{"compound": "β-NaFeO2-type LiGaO2(100) with an In(101) overlayer", "method": "r2SCAN+rVV10", "interlayer distance at the interface [angstrom]": 2.36}